Simulation summary

We ran one-shot HSE06 on r2SCAN+rVV10 orbitals and geometries on a free-standing (010) film of 6 cation layers cut from monoclinic (P21/c) Hf0.5Zr0.5O2 (Hf and Zr in alternate planes, with 1 × (3 O replaced by 2 N) on each face per 27 Å² cell) (remark: not checked against measurements; the k-mesh can miss a band edge) and found that its ionisation energy (face with the higher vacuum level) is 7.80 eV, its ionisation energy (face with the lower vacuum level) is 5.73 eV, its electron affinity (face with the higher vacuum level) is 4.58 eV, its electron affinity (face with the lower vacuum level) is 2.50 eV and its theoretical band gap (counting any surface states) is 3.2 eV.
We ran one-shot HSE06 on r2SCAN+rVV10 orbitals and geometries on a free-standing TiO<sub>2</sub>(100) thin film (rutile, P42/mnm, 6 cation layers) (2×2 in-plane cell, 2 excess O bonded as peroxide on each of the two surfaces per 54 Å²) (remark: this method missed its lab check; the k-mesh can miss a band edge) and found that its ionisation energy (from the bulk band edge, mean of both faces) is 8.42 eV.
We ran one-shot HSE06 on r2SCAN+rVV10 orbitals and geometries on a free-standing (010) film of 6 cation layers cut from monoclinic (P21/c) HfO2 (with 1 × (O replaced by NH) on each face per 26 Å² cell) (remark: this method missed its lab check; sensitive to the arrangement of H; the k-mesh can miss a band edge) and found that its ionisation energy (from the bulk band edge, mean of both faces) is 7.83 eV.
When a free-standing (110) film of 2 cation layers cut from tetragonal (P42/nmc) ZrO2 (indexed on a 3.6 × 3.6 × 5.2 Å cell, bare, held to its symmetry) is calculated with r2SCAN+rVV10 (remark: not checked against measurements; keeps its phase only while its symmetry is held; the k-mesh can miss a band edge), the ionisation energy (mean of both faces) is 6.06 eV, the electron affinity (mean of both faces) is 3.54 eV and the theoretical band gap (counting any surface states) is 2.5 eV.
When a freestanding (100)-oriented film of θ-phase Al<sub>2</sub>O<sub>3</sub> (C2/m, 5 cation layers thick) (11.8 x 2.9 x 5.6 Å reference cell for hkl, uncovered surfaces) is calculated with r2SCAN+rVV10 (remark: the same calculation in HSE06 missed its lab check; the k-mesh can miss a band edge), the ionisation energy (from the bulk band edge, face with the higher vacuum level) is 9.66 eV and the ionisation energy (from the bulk band edge, face with the lower vacuum level) is 7.04 eV.